First-principles data

With r2SCAN with spin–orbit coupling, we obtain for AuMg$_{2}$ (Pnma, #62) (r2SCAN-relaxed structure, b < a < c) a Fermi velocity averaged over the Fermi surface of 10.2 ×10⁵ m/s.
Calculations on LiSr2Ge3 (Pnnm) (r2SCAN structure, axes c < a < b) with PBEsol yield a Fermi velocity averaged over the Fermi surface of 5.12 ×10⁵ m/s.
Calculations on alpha-zirconium monosilicide (relaxed using the r2SCAN functional, b the shortest axis and a the longest) with HSE06 yield a Fermi velocity averaged over the Fermi surface of 5.94 ×10⁵ m/s.
With r2SCAN with spin–orbit coupling, we obtain for LaTe$_{3}$ (lanthanum tritelluride) (Cmcm, #63) (relaxed using the r2SCAN functional, a the shortest axis and b the longest) (remark: without dispersion, so weakly bound layers or chains may lie too far apart) a Fermi velocity averaged over the Fermi surface of 14.1 ×10⁵ m/s.
With PBEsol, we obtain for PbAgLi$_{2}$ (F$\bar{4}$3m, #216) (relaxed using the r2SCAN functional) a Fermi velocity averaged over the Fermi surface of 10.3 ×10⁵ m/s.
Calculations on Ru$_{8}$La$_{3}$B$_{6}$ (Fmmm, #69) (crystal structure from r²SCAN, cell edges a, b, c in order of increasing length) with HSE06 yield a Fermi velocity averaged over the Fermi surface of 3.71 ×10⁵ m/s.
Calculations on Ni3Sn4 (C2/m) (r2SCAN structure, axes b < c < a) with PBEsol yield a Fermi velocity averaged over the Fermi surface of 6.69 ×10⁵ m/s.
With r2SCAN with spin–orbit coupling, we obtain for Zn$_{12}$Y (I4/mmm, #139) (relaxed using the r2SCAN functional) a Fermi velocity averaged over the Fermi surface of 11.1 ×10⁵ m/s.
With r2SCAN with spin–orbit coupling, we obtain for B19 RhMo (r2SCAN-relaxed structure, b < a < c) (remark: the lattice has imaginary phonons at 295 K in one or more functionals) a Fermi velocity averaged over the Fermi surface of 6.23 ×10⁵ m/s.
With LAK, we obtain for Mo3Al2C (P4132) (r2SCAN structure) a Fermi velocity averaged over the Fermi surface of 2.29 ×10⁵ m/s.
Calculations on PbCuLa (P6$_{3}$/mmc, #194) (relaxed using the r2SCAN functional) with r2SCAN with spin–orbit coupling yield a Fermi velocity averaged over the Fermi surface of 4.70 ×10⁵ m/s.
With HSE06, we obtain for LiB (lithium monoboride) (P6$_{3}$/mmc, #194) (relaxed using the r2SCAN functional) (remark: the lattice has imaginary phonons at 295 K in one or more functionals) a Fermi velocity averaged over the Fermi surface of 9.45 ×10⁵ m/s.